Q: What does r2SCAN+rVV10 give for the (11-20) surface of ZnSi2CN2 [P63mc]?
A: The specific surface energy is 2.44 J/m^2.

Q: What does r2SCAN meta-GGA give for LuNiSi2 [Cmcm, no. 63]?
A: The crystallographic density Dx is 7.81 g/cm^3, the decomposition energy ΔEd (compound minus competing phases) is -36 meV atom⁻¹, the cohesive energy is 5.39 eV per atom and the total DOS at the Fermi energy is 0.31 per eV per atom.

Task: estimate the HSE06 hybrid DFT result for SrLaPrCo2ThO8 [Cm, no. 8].
Answer: crystallographic density Dx 7.18 g/cm^3 and decomposition energy ΔEd (compound minus competing phases) 42 meV atom⁻¹

Q: What does r2SCAN+U give for Ba5Mo4O16(AsO4) [P-1, no. 2]?
A: The V/N is 16.7 Å3/atom.

Task: estimate the r2SCANh result for In2Ga13RhO24 [P1].
Answer: crystallographic density Dx 6.28 g/cm^3

Task: estimate the r2SCAN meta-GGA result for Sc4NbC4I [R-3m, no. 166].
Answer: net spin moment 0.00 μB per atom

Task: estimate the HSE06 hybrid DFT result for LaLu3Pa4O16 [P-4m2, no. 115].
Answer: V/N 12.8 Å3/atom

Q: What does r2SCAN meta-GGA give for the (100) surface of ReFeP [Pnma] (no spin)?
A: The work function φ is 4.85 eV.

Q: What does r2SCAN meta-GGA give for IrCu [P63/mmc, no. 194] (non-spin-polarized)?
A: The crystallographic density Dx is 16.19 g/cm^3, the cohesive energy is 5.43 eV per atom and the total DOS at the Fermi energy is 0.784 per eV per atom.

Q: What does r2SCAN+rVV10 give for ordered TaTe0.25S1.75 [P3m1, no. 156]?
A: The V/N is 20.7 Å3/atom.

Task: estimate the PBEsol, at the excited state's structure result for Ca2Si5N8 [Cc, no. 9].
Answer: depth of the Ce³⁺ 5d level below the conduction band minimum 0.92 eV

Q: What does DFT (PBEsol) give for PtSiS [P213, no. 198]?
A: The V/N is 16.0 Å3/atom.